DFT results

With r2SCAN on r2SCAN+rVV10 geometries, we obtain for a free-standing (-111) slab of monoclinic (P21/c) Hf0.5Zr0.5O2 with 6 cation layers (Hf and Zr in alternate planes, bare, doped with 1 N for O and 1 F for O per 44 Å² cell, dopants in the second cation layer) (remark: the same calculation in r2SCAN+rVV10 missed its lab check) a seg. energy w.r.t. film centre (negative = favourable) of -0.150 eV per N.